| Formula | Case | Theory | Remark | Result |
|---|---|---|---|---|
| clean InP(110) | surface P atom (bonded to 3 In, and to Ti of the adsorbate; 0.3 Å below the adsorbate-free surface's top heavy atom) beside the adsorbed product of the step TiCl4 → TiCl3* + Cl*, at a coverage of 0.68/nm² | PBEsol ΔSCF on r²SCAN+rVV10 geometries | its lab check passed, but had no case like this; the product may have lower forms | E_B(P 2p3/2) (adsorbate-free surface E_vac = 0, calibrated to one experimental line) 133.79 eV; ΔE_B(P 2p3/2) relative to the substrate line 0.28 eV |
| hydroxyl-covered monoclinic HfO2(-111) with OH densities of 2.3 nm⁻² (terminal) and 2.3 nm⁻² (bridging) | P atom (in Cl2P; bonded to 2 Cl, and to O of the surface) of reacted PCl3 (split into Cl2P (on Hf and O) and Cl (on Hf)), at a coverage of 0.76/nm² | PBEsol ΔSCF on r²SCAN+rVV10 geometries | its lab check passed, but had no case like this; other products may be lower | E_B(P 2p3/2) (adsorbate-free surface E_vac = 0, calibrated to one experimental line) 137.68 eV |
| hydroxylated (001) surface of anatase TiO2 with 4.7 terminal OH groups per nm² | P atom (bonded to 3 O and C) of intact adsorbed BuPO3H2, at a coverage of 0.78/nm² | PBEsol ΔSCF on r²SCAN+rVV10 geometries | its lab check passed, but had no case like this; the real surface's full reconstruction is left out | E_B(P 2p3/2) (adsorbate-free surface E_vac = 0, calibrated to one experimental line) 138.83 eV |
| clean Mo(110) surface | P atom (bonded to 3 O and C) of intact adsorbed BuPO3H2, at a coverage of 0.65/nm² | r²SCAN ΔSCF on r²SCAN+rVV10 geometries | its lab check passed, but had no case like this | P 2p3/2 BE (vs. E_F, one-point calibration to experiment) 134.44 eV |